DFT results

amorphous InGaO_x (In/Ga = 1/5), Ga atom (bonded to 4 O at 1.79 to 1.89 Å), pristine, quenched model 4; LAK on r2SCAN geometries (remark: such values missed their lab check; a learned potential made the glass); quadrupole coupling C_Q of ⁷¹Ga 19.0 MHz
amorphous GaZnO_x (Ga/Zn = 1/2), Ga atom (bonded to 4 O at 1.81 to 1.88 Å) (the higher in coupling of 2 such), pristine, quenched model 6; r2SCAN with semicore states (remark: such values missed their lab check; a learned potential made the glass); quadrupole coupling C_Q of ⁷¹Ga 16.0 MHz
amorphous GaZnO_x (Ga/Zn = 1/1), Ga atom (bonded to 4 O; 3.16 Å from the defect) at interstitial H (charge -1; as H on metal; nearest metals Zn at 1.7 Å, Zn at 1.8 Å, Ga at 3.0 Å, Ga at 3.1 Å and Ga at 3.1 Å); DFT-r2SCAN (remark: such values missed their lab check; a learned potential made the glass; usually not the lowest form at this charge); quadrupole coupling C_Q of ⁷¹Ga -6.9 MHz; field-gradient asymmetry η 0.76
amorphous In-Ga-Zn-O (In:Ga:Zn = 3:1:1), Ga atom (bonded to 5 O; 3.56 Å from the defect) at interstitial H (charge -1; as H on metal; nearest metals In at 1.8 Å, In at 2.3 Å, In at 2.7 Å, In at 3.0 Å and Ga at 3.2 Å); DFT-r2SCAN (remark: such values missed their lab check; a learned potential made the glass; usually not the lowest form at this charge); quadrupole coupling C_Q of ⁷¹Ga -23.4 MHz; field-gradient asymmetry η 0.82